Calculated properties

| Crystal | Space group | System | Functional | Remark | Surface energy per unit area [J m-2] |
|---|---|---|---|---|---|
| Ag2HgSiSe3Te | Cm | (010) surface, 12.5 Å film | r²SCAN+SOC | doubtful: it includes the strain energy of another functional's geometry | 0.3 |
| gamma-TeO₂ | - | (100) surface, 6.4 Å thick film | MACE-MPA-0 (machine-learned potential) | - | 0.4 |
| Ga₂Al | #123 | (001) surface, 12.2 Å thick film | GAM | - | 0.2 |
| Ge₆SiC | #160 | (112̄0) surface, 5.7 Å thick film | HSE06 hybrid DFT | doubtful: it includes the strain energy of another functional's geometry | 0.8 |
| CaMgY₂ | #123 | (110) surface, 7.9 Å thick film | r2SCAN meta-GGA | - | 0.9 |
| WIr₅Al₄ | #123 | (110) surface, 8.2 Å thick film | MACE-MPA-0 (machine-learned potential) | - | 2.2 |
| ZrPtGa₂ | #62 | (001) surface, 19.7 Å thick film | r²SCAN+SOC | doubtful: it includes the strain energy of another functional's geometry | 1.9 |
| BaMgH₄ | #63 | (110) surface, 7.9 Å thick film | DFT (PBEsol) | - | 0.6 |
| Al₃B₂As₅ | #44 | (100) surface, 5.6 Å thick film | r2SCAN meta-GGA | - | 0.9 |
| MgHfAs₂ | #160 | (112̄0) surface, 5.7 Å thick film | r²SCAN+SOC | doubtful: it includes the strain energy of another functional's geometry | 1.2 |
| ordered W₀.₅Mo₀.₅GeSi | #38 | (010) surface, 9.2 Å thick film | DFT-LDA | doubtful: it includes the strain energy of another functional's geometry | 2.2 |
| TaVSi | #62 | (001) surface, 3.9 Å thick film | DFT-LDA | doubtful: it includes the strain energy of another functional's geometry | 3.3 |
| YTi₂Ga₂ | #139 | (100) surface, 8.0 Å thick film | PET-OMat-S (machine-learned potential) | - | 1.4 |
| LiMnF₄ | #14 | (010) surface, 7.0 Å thick film | DFT (PBEsol) | - | 0.3 |
| MgRhZn | I4/mmm | (001) surface, 6.8 Å film | DFT-LDA | doubtful: it includes the strain energy of another functional's geometry | 1.0 |
| Ti₂V₂Mn | #139 | (101) surface, 11.8 Å thick film | WC | doubtful: it includes the strain energy of another functional's geometry | 2.6 |
| PtAu2 | P-3m1 | (10-10) surface, 12.2 Å film | r2SCAN meta-GGA | - | 1.2 |
| ZrCrGe | #189 | (101̄0) surface, 17.5 Å thick film | WC | doubtful: it includes the strain energy of another functional's geometry | 2.5 |
| IrIn | #12 | (010) surface, 4.4 Å thick film | r²SCAN+SOC | doubtful: it includes the strain energy of another functional's geometry | 1.2 |
| Z phase (NbCrN) | - | (110) surface, 6.4 Å thick film | DFT (PBEsol) | - | 2.4 |
| Ba₂CuP₂O₈ | #12 | (001) surface, 6.6 Å thick film | SevenNet-0 (machine-learned potential) | not the ground state | 0.3 |
| TbIr₂B₂ | #70 | (010) surface, 4.6 Å thick film | MACE-MPA-0 (machine-learned potential) | - | 1.8 |
| ScTa₂Ga₄ | #139 | (101) surface, 8.4 Å thick film | MACE-MPA-0 (machine-learned potential) | - | 1.4 |
| YMoN3 | Ama2 | (010) surface, 14.4 Å film | r2SCAN meta-GGA | - | 1.0 |